First-principles data

FrHCl2 (Immm) by r²SCAN+rVV10 -> mean atomic volume 35 Å³/atom
Mg₃₀ZnVO₃₂ (#123) by r²SCAN+U -> mean atomic volume 9 Å³/atom
Ti₈PtAu₃ (#123) by r2SCAN meta-GGA -> mean atomic volume 17 Å³/atom
Ac2HgIO8 (C2/m) by r2SCAN meta-GGA -> mean atomic volume 16 Å³/atom
Mg₆Ga₅Bi (#65) by r2SCAN meta-GGA -> mean atomic volume 20 Å³/atom
LaPdZn3 (Cmcm) by r2SCAN meta-GGA -> mean atomic volume 19 Å³/atom
Sr3Pd3Cu (C2/m) by r2SCAN meta-GGA -> mean atomic volume 25 Å³/atom
LaMnN3 (Cmcm) by r2SCAN meta-GGA -> mean atomic volume 13 Å³/atom